First-principles data

At the r2SCAN+rVV10 level, a free-standing (10-10) La2O3 slab (hexagonal, P-3m1) comprising 8 cation layers (Miller indices referred to a 3.9 × 3.9 × 6.1 Å cell, clean surface) (remark: not checked against measurements) shows a mean cation–O bond length for 2-coordinate O on the higher-vacuum-level side of 2.22 Å, an average Bader charge of O bonded to 2 cations at the surface with the higher vacuum level of -1.35 e, a mean cation–O bond length for 4-coordinate O on the higher-vacuum-level side of 2.47 Å and an average Bader charge of O bonded to 4 cations at the surface with the higher vacuum level of -1.39 e.

According to r2SCAN+rVV10, a vacuum-separated HfO2 (001) slab containing 2 cation planes and constructed from the tetragonal structure (space group P42/nmc) (reference cell for hkl: 3.6 × 3.6 × 5.2 Å, adsorbate loading per face: 2 H2O per 25 Å²) (remark: not checked against measurements; it may have no barrier to the lower form; sensitive to the arrangement of H; only metastable) has an average bond length of 2-fold coordinated O at the surface with the lower vacuum level of 2.05 Å, an average Bader charge QB of oxygen with 2 neighbouring cations at the face where the vacuum level is lower of -1.29 e, an average bond length of 4-fold coordinated O at the surface with the lower vacuum level of 2.20 Å, an average Bader charge QB of oxygen with 4 neighbouring cations at the face where the vacuum level is lower of -1.33 e, an average bond length of 2-fold cation-coordinated OH at the termination with the lower vacuum level of 2.23 Å and a mean QTAIM charge of OH bonded to 2 cations at the surface with the lower vacuum energy level of -0.70 e.

At the r2SCAN+rVV10 level, a free-standing (101) film of 8 cation layers cut from polar orthorhombic (Pca21) Hf0.5Zr0.5O2 (polar axis c, Hf and Zr in alternate planes, 1×2 cell, with 1 × (O²⁻ added on the positive face and O²⁻ taken off on the negative face) per 74 Å² cell) (remark: not checked against measurements) shows an average metal–oxygen bond distance for O bonded to 2 cations at the positively poled surface of 2.00 Å, an average net atomic charge (Bader) of oxygen with 2 cation neighbors at the polarization's positive face of -1.26 e, an average metal–oxygen bond distance for O bonded to 3 cations at the positively poled surface of 2.13 Å and an average net atomic charge (Bader) of oxygen with 3 cation neighbors at the polarization's positive face of -1.32 e.